| Formula | Case | Theory | DOS within ~0.2 eV of E_F [states/eV per atom] |
|---|---|---|---|
| Pt₄NiCu₄ | (001)-oriented slab, film thickness ~7 Å, plane indexed on the ordered lattice, Ag replacing the outermost Cu atoms | LDA (VWN) | 1.005 |